Computed values

CdSb2 (Pna21) by r2SCAN+rVV10 → volume 35.4 Å^3/atom